DFT results

With GFN1-xTB (tight binding), we obtain for Si2SnGe (P31m) a volume of 24.8 Å³/atom.
Calculations on LuNi5 (P6/mmm) (-1.2% biaxial strain in the (11-20) plane) with revPBE yield a theoretical band gap of 0.00 eV.